DFT results

DFT (r2SCAN) run on Ga2NaPt (Fm-3m) finished: magnetic moment = 0.00 μB per atom
DFT (r2SCAN) run on Pb(HCO2)2 (lead formate) (P21212) finished: formation energy = -1.03 eV per atom
DFT (r2SCAN) run on BaCFNaO3 (P-6m2) finished: volume = 14.3 Å³ per atom
DFT (r2SCAN) run on Ag4Tm2Zn3 (Fmmm) finished: formation energy = -0.33 eV per atom
linear response in PBEsol run on Ti4Mo3Zn (P4mm) finished: electron-phonon coupling λ = 0.83
r2SCAN+rVV10 run on LiNSr (P-6m2) finished: magnetic moment = 0.00 μB per atom
DFT (PBEsol) run on Cl3Li2Na (Cmc21) finished: calculated least direct gap = 5.12 eV
GW (G0W0 from r2SCAN) run on NaSCN (sodium thiocyanate) (R3m) finished: calculated band gap = 6.84 eV
DFT (r2SCAN) run on Nb22Cd5C22 (I4/mmm) finished: share of sunlight that a flat surface absorbs = 32 %, plasmonic quality −ε1/ε2 at 633 nm = 0.74, reflectance at 633 nm = 64 %, contrast of the reflectance between polarisations at 633 nm = 14 points, ratio of the second-greatest to the greatest of the three principal plasma energies = 1, transmittance of daylight through a film 10 nm thick = 36 %
r2SCAN+rVV10 run on ClCs3Ge2Pt2 (Cmcm) finished: volume = 35.0 Å³ per atom
r2SCAN+rVV10 run on RbPd2As2 (Pnma) finished: formation energy = -0.50 eV per atom
a calculation of effective masses (r2SCAN on HSE06's structure, without spin-orbit coupling) run on CsO2Sb (C2/c) finished: hole mass in the lightest direction = 1.193 mₑ, hole mass in the heaviest direction = 17.781 mₑ, holes' distance to the next band at their edge = 1.43 eV